When Ca2OF2 in P-3m1, no. 164 is calculated with SevenNet-l3i5 (machine-learned potential), the bulk modulus is 81 GPa. We ran PET-OMat-S (machine-learned potential) on V5Pt7 in C2/m, no. 12 and found that its bulk modulus is 225 GPa. When MgTaRuIr in F-43m, no. 216 is calculated with DFT-PBEsol, the bulk modulus is 235 GPa. We ran DFT-HSE06 on Ir7In in Fm-3m, no. 225 and found that its bulk modulus is 341 GPa. We ran MACE-MPA-0+D3(BJ) (machine-learned potential) on HfPd2O6 in P-31m, no. 162 and found that its bulk modulus is 202 GPa. When Ga4Y3N7 in R3m, no. 160 is calculated with PET-OMAD-S (machine-learned potential), the bulk modulus is 134 GPa. When Sr2ZnO3 in P-3m1 (on the lattice of Ca2ZnO3) is calculated with rigid-ion Morse (force field), the bulk modulus is 196 GPa. We ran PET-OMat-S (machine-learned potential) on ZnY2Pd3 in P4/mmm, no. 123 and found that its bulk modulus is 94 GPa. When Pt4NiCd in P4/mmm, no. 123 is calculated with DFT (LDA), the bulk modulus is 251 GPa. We ran PET-OMAD-S (machine-learned potential) on Sr2Mg2SiGe in P21/m and found that its bulk modulus is 41 GPa. We ran EAM (force field) on PdAg in P21/m, no. 11 and found that its bulk modulus is 140 GPa. When TiInBr6 in R-3 is calculated with SevenNet-l3i5 (machine-learned potential), the bulk modulus is 16 GPa. When cubic perovskite BaNbO3 is calculated with WC, the bulk modulus is 189 GPa. When Li2Lu2Pd2SnSi in R3m, no. 160 is calculated with DFT-r2SCAN, the bulk modulus is 100 GPa. We ran DFT-PBEsol on Ir4Zn3In3 in P2/m and found that its bulk modulus is 156 GPa. When CaNb2Se6 in C2/m, no. 12 is calculated with DFT-PBEsol, the bulk modulus is 34 GPa.